Computed values

When ordered Ga₀.₂₅Al₀.₇₅N (Pm) (biaxial ε∥ = -2%, (010) plane) is calculated with r2SCAN meta-GGA, the atomic volume is 10.4 Å3/atom.

We ran vdW-DF2 on N8 Si3 Zr3 (P-6) (remark: doubtful: it includes the strain energy of another functional's geometry) and found that its heat of formation is -1.28 eV/atom.